Formula	Space group	Case	Method	Remark	Result
rhombohedral intermetallic Ag2Cu3Al2	R3m	-	r²SCAN	-	near-Fermi-level density of states (DOS, window half-width ≈ 0.4 eV) 0.295 states/eV per atom
tetragonal titanium nickel antimonide Ti2Ni9Sb	P4/mmm	neutral missing Ni atom (V(Ni)) (site 2 of 4), supercell size: 48 atoms, reference: pure elements	PBEsol	-	formation energy E_f 2.2 eV
SrYLuF8	C2	-	PET-MAD-S 1.6 (machine-learned potential)	-	S-wave velocity of the polycrystalline material 2.399 km/s; θD from elastic constants 341.6 K
ScNiP	Pnma	(001) surface, 10.5 Å film	PBEsol	-	calculated bandgap energy 0.0 eV
MAX-phase V2CGe	-	(11-20) face, slab thickness = 4.5 Å	r²SCAN	-	average nearest-neighbor distance ⟨dNN⟩ 2.101 Å; film thickness measured between the outermost atomic centers 3.331 Å; separation of the closest pair of atoms 1.920 Å
orthorhombic ZnGeO3 (zinc metagermanate)	Pnma	(001) face, slab thickness = 5.0 Å	HSE06	-	calculated bandgap energy 3.3 eV
RuNbO4	P-421m	(100) surface, 7.2 Å film	PBEsol	-	near-Fermi-level density of states (DOS, window half-width ≈ 0.2 eV) 0.541 states/eV per atom
Y6ZnTe2	P-62m	-	HSE06	-	near-Fermi-level density of states (DOS, window half-width ≈ 0.4 eV) 0.945 states/eV per atom
cubic intermetallic RuRhAl2	Fm-3m	Ni on the Rh site (Ni(Rh)), 1/8 substitution	HSE06	doubtful	near-Fermi-level density of states (DOS, window half-width ≈ 0.4 eV) 0.224 states/eV per atom
orthorhombic intermetallic Co3NiCu3	Imm2	-	PBEsol	-	volume per atom 11 Å³/atom
VPt6Pd	P4/mmm	neutral Pd vacancy, 32-atom cell	r²SCAN	-	near-Fermi-level density of states (DOS, window half-width ≈ 0.4 eV) 1.020 states/eV per atom
tetragonal intermetallic La6AlBi	P4/mmm	neutral missing La atom (V(La)) (next to 4 Bi and 8 La), 32-atom simulation cell	r²SCAN	-	near-Fermi-level density of states (DOS, window half-width ≈ 0.4 eV) 1.205 states/eV per atom